Calculated properties

DFT (PBEsol) run on Ir₂Sn₃ [C2/c, no. 15] finished: density of states within about 0.2 eV of the Fermi level = 0.363 states/eV per atom, shear modulus (Hill average) = 34.88 GPa, Young's modulus (Hill average) = 95.29 GPa, Poisson's ratio (Hill average) = 0.366, longitudinal speed of sound in a polycrystal = 3.785 km/s, transverse speed of sound in a polycrystal = 1.740 km/s
DFT (LDA) run on Al₂CoFe₄ [R3̄m, no. 166], (0001) face, d_slab = 5.8 Å finished: density of states within about 0.2 eV of the Fermi level = 0.905 states/eV per atom, spin polarisation near the Fermi level = -10.24 %, largest spin moment on one atom = 2.453 μB
hybrid DFT (HSE06) run on AlNi₄ [I4/m, no. 87] finished: density of states within about 0.2 eV of the Fermi level = 0.521 states/eV per atom
DFT (LDA) run on Ni₄Sn₆Y [I4̄2m, no. 121], (100) face, d_slab = 10.1 Å finished: density of states within about 0.2 eV of the Fermi level = 0.558 states/eV per atom
GAM run on RuB [Immm] finished: density of states within about 0.2 eV of the Fermi level = 0.316 states/eV per atom, mean Fermi velocity = 5.931 10⁵ m/s
DFT (r2SCAN) run on AlCaGa₂Mg, (100) film, ≈11-Å-thick layer finished: density of states within about 0.2 eV of the Fermi level = 0.356 states/eV per atom
DFT (r2SCAN) run on Cu₈Rh [I4/mmm, no. 139], (110) face, d_slab = 21.5 Å finished: density of states within about 0.2 eV of the Fermi level = 0.433 states/eV per atom
vdW-DF-cx run on As₂CaCo₄, (100) film, film thickness ~14 Å, plane indexed on the ordered lattice, Bi replacing the outermost As atoms finished: density of states within about 0.2 eV of the Fermi level = 1.176 states/eV per atom, spin polarisation near the Fermi level = -17.32 %, largest spin moment on one atom = 0.984 μB
DFT (PBEsol) run on ZrAuGa [P-6m2], (11-20) surface, 4.3 Å film finished: density of states within about 0.2 eV of the Fermi level = 1.231 states/eV per atom
HISS run on Ca₈Rh [Fm3̄m, no. 225], (111) face, d_slab = 6.4 Å (remark: doubtful) finished: density of states within about 0.2 eV of the Fermi level = 0.705 states/eV per atom
HSE12s run on AlZnZr₂, (100) film, approximately 11 Å in thickness, {110}-oriented in the parent tetragonal frame, gallium in place of the outermost aluminum finished: density of states within about 0.2 eV of the Fermi level = 0.818 states/eV per atom
WC run on B₆MgSc₂ [P6/mmm, no. 191], (101̄0) face, d_slab = 9.3 Å finished: density of states within about 0.2 eV of the Fermi level = 0.247 states/eV per atom
hybrid DFT (HSE06) run on Ag₄Pd₅Pt [P4/mmm, no. 123], (110) face, d_slab = 3.9 Å (remark: doubtful) finished: density of states within about 0.2 eV of the Fermi level = 0.440 states/eV per atom
v2-sregTM run on CaLa₂Zn [P4mm, no. 99], (110) face, d_slab = 12.9 Å finished: density of states within about 0.2 eV of the Fermi level = 1.190 states/eV per atom
r2SCAN+D3(BJ)+SOC run on N₅Ti₂Zr₃ [Immm, no. 71] finished: density of states within about 0.2 eV of the Fermi level = 0.352 states/eV per atom
hybrid DFT (HSE06) run on CoIrSc₂ [Fm3̄m, no. 225], (110) face, d_slab = 4.4 Å finished: density of states within about 0.2 eV of the Fermi level = 0.618 states/eV per atom, spin polarisation near the Fermi level = -5.54 %, largest spin moment on one atom = 1.849 μB
DFT (LDA) run on Au₆BiSn₃ [Cmc2₁, no. 36], (100) face, d_slab = 9.3 Å finished: density of states within about 0.2 eV of the Fermi level = 0.339 states/eV per atom
DFT (PBEsol) run on CrNi₂ [I4/mmm, no. 139], (001) face, d_slab = 10.7 Å finished: density of states within about 0.2 eV of the Fermi level = 1.232 states/eV per atom
DFT (r2SCAN) run on TiAg, (101) film, about 14 Å thick finished: density of states within about 0.2 eV of the Fermi level = 0.667 states/eV per atom
hybrid DFT (HSE06) run on AuCuSi₂Y [I4̄m2, no. 119] finished: density of states within about 0.2 eV of the Fermi level = 0.171 states/eV per atom
DFT (PBEsol) run on HfN₄TiZr₂ [P6̄m2, no. 187], (112̄0) face, d_slab = 6.2 Å finished: density of states within about 0.2 eV of the Fermi level = 0.620 states/eV per atom
SG4 run on Ag₂ScZn [Cmcm, no. 63], (110) face, d_slab = 10.2 Å finished: density of states within about 0.2 eV of the Fermi level = 0.490 states/eV per atom
DFT (PBEsol) run on MnNi₂ [I4₁/amd, no. 141], (001) face, d_slab = 10.8 Å finished: density of states within about 0.2 eV of the Fermi level = 1.028 states/eV per atom, largest spin moment on one atom = 3.667 μB
OFR2 run on Cu₂V [P6/mmm, no. 191], (101̄0) face, d_slab = 10.7 Å finished: density of states within about 0.2 eV of the Fermi level = 0.980 states/eV per atom
DFT (r2SCAN) run on Ba₂N [R3̄m, no. 166] finished: density of states within about 0.2 eV of the Fermi level = 0.526 states/eV per atom, mean Fermi velocity = 3.131 10⁵ m/s
DFT (r2SCAN) run on HfRh₂Y₂ [P4/mbm, no. 127], (100) face, d_slab = 13.9 Å finished: density of states within about 0.2 eV of the Fermi level = 0.918 states/eV per atom
r2SCAN+D3(BJ)-ATM run on CaScHf2N4 [Imma], (110) surface, 6.9 Å film finished: density of states within about 0.2 eV of the Fermi level = 0.218 states/eV per atom
LDA+U+SOC run on CdEuSn [P6₃mc, no. 186] (remark: doubtful) finished: density of states within about 0.2 eV of the Fermi level = 0.129 states/eV per atom
DFT (PBEsol) run on AuLa₂ [Pnma, no. 62], (001) face, d_slab = 14.1 Å finished: density of states within about 0.2 eV of the Fermi level = 1.124 states/eV per atom
hybrid DFT (HSE06) run on Mo₄Ta₃ [R3̄m, no. 166], (0001) face, d_slab = 6.5 Å finished: density of states within about 0.2 eV of the Fermi level = 0.892 states/eV per atom
r2SCAN+rVV10 run on C₂NNbTi₂ [I4mm, no. 107], (100) face, d_slab = 9.2 Å finished: density of states within about 0.2 eV of the Fermi level = 0.370 states/eV per atom
DFT (PBEsol) run on AuPd₃Sn, (001) film, thickness t ≈ 9 Å (ordered-cell indices) finished: density of states within about 0.2 eV of the Fermi level = 0.486 states/eV per atom